Relaxed structures from a DFT study of Si on Hf's site next to a vacancy of O in HfSiO4 (I41/amd)

They can include metastable forms, forms that only their symmetry keeps from distorting, and reference structures, such as a clean host or a free molecule. Many lattices were held, and may come from another functional. Learned potentials proposed many of the starting structures, and made any amorphous part.

A supercell with the defect (29 Hf, 119 O and 31 Si atoms, charge -2), relaxed in r2SCAN:
179
Lattice="9.8718 3.2906 8.9562 3.2906 -9.8718 -8.9562 -3.2906 9.8718 -8.9562" pbc="T T T"
O -0.071 0.317 -16.554
Si -0.014 1.647 -15.662
O 1.221 -1.695 -15.234
O 1.203 1.626 -14.561
Hf 3.273 1.649 -14.247
O 3.291 -0.416 -13.785
O 0.001 3.735 -13.1
Si 3.294 -1.62 -12.692
Hf 0.004 1.647 -12.697
O 2.078 -4.895 -12.299
O 4.506 1.641 -12.28
O 2.069 1.651 -12.267
O 2.071 -1.595 -11.624
O 4.518 -1.584 -11.627
Si 3.284 -4.875 -11.193
Si 3.29 1.654 -11.205
Hf 0.002 4.943 -11.2
O -0.003 0.434 -10.776
O 6.589 0.42 -10.786
O 6.566 2.842 -10.795
O 0.002 2.87 -10.776
O 3.309 -3.592 -10.205
O 3.222 -6.003 -10.071
O 3.289 0.451 -10.109
O 3.294 2.87 -10.123
Si 3.032 -8.469 -9.822
Hf 3.291 -1.627 -9.695
Si 6.575 1.633 -9.708
Si 0 1.652 -9.702
Hf 3.297 4.935 -9.702
O 1.212 -1.636 -9.289
O 5.373 -1.638 -9.29
O -1.212 4.938 -9.286
O 1.219 4.943 -9.288
O 5.37 4.943 -9.282
O 5.374 -4.917 -8.615
O 5.356 1.641 -8.637
O 7.771 1.611 -8.606
O 1.215 1.653 -8.621
O -1.237 8.244 -8.629
Hf 3.285 -5.008 -8.24
Si 6.583 -1.658 -8.208
Hf 3.29 1.643 -8.207
Si 0.004 4.949 -8.207
Si 6.603 4.91 -8.22
O 3.282 -2.863 -7.815
O 3.287 -0.427 -7.775
O 3.296 3.723 -7.798
O 3.285 6.152 -7.8
O 3.25 -6.881 -7.55
O 6.63 6.14 -7.155
O 6.598 -2.869 -7.13
O 6.568 -0.444 -7.127
O 0.005 3.729 -7.133
O 6.586 3.708 -7.129
O 0.003 6.164 -7.132
Hf 6.565 -4.972 -6.724
Si 3.287 -1.671 -6.721
Hf 6.58 1.63 -6.715
Hf 0.001 1.653 -6.707
Si 3.298 4.939 -6.719
Hf -0.01 8.271 -6.722
O 2.047 -4.857 -6.257
O 4.53 -4.871 -6.262
O 4.51 1.649 -6.326
O 8.636 1.563 -6.268
O 2.081 1.654 -6.288
O 2.079 8.229 -6.309
O 4.51 8.213 -6.308
O 4.519 4.958 -5.653
O 2.073 -1.654 -5.632
O 4.506 -1.68 -5.644
O 8.659 -1.646 -5.634
O 2.081 4.932 -5.644
O 8.649 4.924 -5.585
Si 3.291 -4.915 -5.225
Hf 6.576 -1.662 -5.228
Si 3.314 1.644 -5.22
Si 9.869 1.629 -5.215
Hf 0.001 4.95 -5.219
Hf 6.599 4.932 -5.22
Si 3.294 8.22 -5.232
O 6.589 -6.157 -4.808
O 6.609 -3.721 -4.798
O -0.013 0.436 -4.835
O 6.565 0.417 -4.805
O -0.025 2.867 -4.812
O 6.582 2.852 -4.81
O 0.018 7.027 -4.803
O 6.577 7.011 -4.815
O 3.376 0.406 -4.182
O 3.368 2.881 -4.177
O 3.303 9.437 -4.157
O 3.288 -3.714 -4.118
O 9.89 -3.726 -4.145
O 9.88 0.422 -4.125
O 9.859 2.849 -4.142
O 3.287 7.008 -4.149
Si 6.592 -4.942 -3.732
Hf 3.284 -1.633 -3.728
Hf 9.883 -1.645 -3.73
Si 0.067 1.644 -3.73
Si 6.586 1.637 -3.732
Hf 3.285 4.924 -3.734
Si 6.579 8.224 -3.733
O 5.365 -1.658 -3.317
O 1.196 -1.606 -3.298
O 7.801 -1.65 -3.313
O 1.212 4.945 -3.331
O 5.365 4.941 -3.316
O 7.794 4.942 -3.301
O 1.384 1.619 -2.837
O 5.376 -4.936 -2.653
O 7.809 -4.943 -2.651
O 7.807 1.637 -2.663
O 5.363 8.214 -2.655
O 7.795 8.216 -2.655
O 5.382 1.646 -2.648
Hf 9.892 -4.951 -2.253
Si 6.581 -1.65 -2.241
Hf 3.308 1.65 -2.202
Hf 9.875 1.648 -2.236
Si 6.576 4.939 -2.234
Hf 3.287 8.22 -2.243
O 3.278 -2.856 -1.813
O 9.893 -2.872 -1.819
O 3.29 -0.43 -1.826
O 9.872 -0.438 -1.822
O 3.287 3.727 -1.829
O 3.286 6.151 -1.824
O 6.579 -2.866 -1.164
O 6.581 -0.438 -1.162
O 6.586 3.724 -1.158
O 6.576 6.154 -1.155
O 6.588 10.28 -1.181
Si 9.873 -1.652 -0.743
Si 3.276 -1.635 -0.741
Hf 6.568 1.645 -0.746
Si 3.285 4.933 -0.744
Hf 6.583 8.231 -0.743
O 11.073 -5.056 -0.389
O 4.564 1.649 -0.295
O 8.659 1.643 -0.335
O 4.507 8.222 -0.331
O 8.645 -1.663 0.322
O 4.498 -1.644 0.329
O 4.512 4.934 0.322
O 8.657 4.945 0.332
O 11.062 -1.606 0.356
Si 3.134 1.649 0.597
Hf 6.577 -1.643 0.744
Si 9.869 1.648 0.746
Hf 6.577 4.933 0.747
Hf 6.561 11.547 0.773
O 6.607 0.422 1.163
O 6.605 2.866 1.163
O 6.582 7.01 1.164
O 6.575 9.439 1.154
O 3.28 0.445 1.804
O 9.856 0.439 1.831
O 3.277 2.849 1.809
O 9.875 2.868 1.817
Hf 9.888 -1.643 2.237
Si 6.58 1.645 2.23
Si 6.578 8.231 2.237
O 7.795 4.94 2.646
O 5.368 4.934 2.652
O 5.371 1.641 3.311
O 7.795 1.651 3.31
O 7.796 8.231 3.311
Hf 9.865 1.655 3.731
Si 6.584 4.935 3.725
O 9.856 -0.423 4.158
O 6.58 3.718 4.803
Hf 6.565 1.636 5.209
O 8.64 1.626 5.616
O 8.701 4.864 6.296
Si 9.832 1.635 6.718
O 9.696 2.824 7.821
